harmonic transition-state theory on rev-vdW-DF2 run on reaction Ru(cymene)(chd)* → Ru(cymene)* + chd* on Ru(0001) precovered with 5.0 H per nm², 1.59 nm² cell, chd: 1,3-cyclohexadiene, cymene: p-cymene (remark: this method missed its lab check on clean surfaces' barriers; the search may have missed a lower arrangement of the layer; the path may rise further; only an estimate, as no saddle converged; may be too fast, as any rise to the separated fragments isn't counted) finished: log₁₀ of the forward rate constant k_f (s⁻¹) at 200 °C = 1.4, log₁₀ of the forward rate constant k_f (s⁻¹) at 300 °C = 3.4, log₁₀ of the forward rate constant k_f (s⁻¹) at 400 °C = 4.8
harmonic transition-state theory on optB88-vdW//rev-vdW-DF2 run on the reaction MoO2Cl2* + Zn* → MoO2Cl* + ZnCl* on Mo(110) precovered with 14.3 Zn per nm², 1.12 nm² cell (remark: the same calculation in rev-vdW-DF2 missed its lab check on clean surfaces' barriers; the barrier may be too low, as DFT didn't follow the whole path; DFT didn't follow the whole path; may be too fast, as any rise to the separated fragments isn't counted) finished: log10 k_fwd (s⁻¹ per site, unit coverages) at 200 °C = 11.4, log10 k_fwd (s⁻¹ per site, unit coverages) at 300 °C = 11.5, log10 k_fwd (s⁻¹ per site, unit coverages) at 400 °C = 11.6
harmonic transition-state theory on RPBE//rev-vdW-DF2 run on elementary step AlH3(N(CH3)3)* → AlH3* + N(CH3)3* over the Al/Rh-terminated RhAl(110) slab (remark: it probably has a faster way to split) finished: log₁₀ of the forward rate constant k_f (s⁻¹) at 200 °C = 6.0, log₁₀ of the forward rate constant k_f (s⁻¹) at 300 °C = 7.4, log₁₀ of the forward rate constant k_f (s⁻¹) at 400 °C = 8.4, lg(k_rev/s⁻¹) at 300 °C, site-normalised, unit coverages = 10.5, log10 of the probability of reaction per surface impingement from the gas at 300 °C = 0.0
harmonic transition-state theory on optB88-vdW//rev-vdW-DF2 run on reaction IrO(Cp)* → IrO* + (Cp)* on Ir(111) (remark: the same calculation in rev-vdW-DF2 missed its lab check on barriers) finished: log₁₀ of the forward rate constant k_f (s⁻¹) at 200 °C = 7.4, log₁₀ of the forward rate constant k_f (s⁻¹) at 300 °C = 8.4, log₁₀ of the forward rate constant k_f (s⁻¹) at 400 °C = 9.1, lg(k_rev/s⁻¹) at 300 °C, site-normalised, unit coverages = 3.1
harmonic transition-state theory on RPBE//rev-vdW-DF2 run on reaction RhCp(CO)2* → RhCp(CO)* + CO* on Rh(111) (remark: it probably has a faster way to split) finished: log₁₀ of the forward rate constant k_f (s⁻¹) at 200 °C = 12.4, log₁₀ of the forward rate constant k_f (s⁻¹) at 300 °C = 12.5, log₁₀ of the forward rate constant k_f (s⁻¹) at 400 °C = 12.5, lg(k_rev/s⁻¹) at 300 °C, site-normalised, unit coverages = 12.4, log10 of the probability of reaction per surface impingement from the gas at 300 °C = 0.0
harmonic transition-state theory on rev-vdW-DF2 run on reaction NH* → H* + N* on Mo/Si-terminated tetragonal MoSi2(110) (remark: this method missed its lab check on barriers) finished: log₁₀ of the forward rate constant k_f (s⁻¹) at 200 °C = 0.1, log₁₀ of the forward rate constant k_f (s⁻¹) at 300 °C = 2.3, log₁₀ of the forward rate constant k_f (s⁻¹) at 400 °C = 3.9, lg(k_rev/s⁻¹) at 300 °C, site-normalised, unit coverages = 2.0